Calculated properties

AlB2-type vanadium diboride(10-11) surface (No. 191), slab thickness = 7.8 Å by r²SCAN+D3(BJ)-ATM -> surface energy γ 2.49 J/m2
BaAg2BSe4(100) surface (No. 121), slab thickness = 6.8 Å by HSE06 (remark: doubtful: it includes the strain energy of another functional's geometry) -> surface energy γ 0.36 J/m2
V3B4(010) surface (No. 71), slab thickness = 4.5 Å by r2SCAN -> surface energy γ 4.32 J/m2
Sr3CaZn2 (P4mm), (110) surface, 10.9 Å film by MACE-MPA-0 (machine-learned potential) -> surface energy γ 0.41 J/m2
Ag2GeTe3(010) surface (No. 36), slab thickness = 3.8 Å by r²SCAN+D3(BJ)-ATM -> surface energy γ 0.29 J/m2
LiYS2(110) surface (No. 141), slab thickness = 9.5 Å by WC (remark: doubtful: it includes the strain energy of another functional's geometry) -> surface energy γ 1.05 J/m2
Ti4Nb4Zn(100) surface (No. 139), slab thickness = 9.4 Å by BEEF-vdW (remark: doubtful: it includes the strain energy of another functional's geometry) -> surface energy γ 2.16 J/m2
IrIn2O6 (Pnnm), (100) surface, 10.0 Å film by r2SCAN -> surface energy γ 0.82 J/m2
Mg2AgInS4(010) surface (No. 8), slab thickness = 10.1 Å by r²SCAN+D4 -> surface energy γ 0.62 J/m2
MgHf2C(11-20) surface (No. 160), slab thickness = 4.9 Å by HISS (remark: doubtful: it includes the strain energy of another functional's geometry) -> surface energy γ 2.26 J/m2
In3AlSb4 (C2/m), (100) surface, 14.0 Å film by PBEsol (remark: doubtful: the cells may differ in a second way, such as a distortion that only some of them made, so their differences needn't come from the stated change) -> surface energy γ 0.42 J/m2
ScZn2Ga2(100) surface (No. 139), slab thickness = 5.9 Å by HSE06 (remark: doubtful: it includes the strain energy of another functional's geometry) -> surface energy γ 1.33 J/m2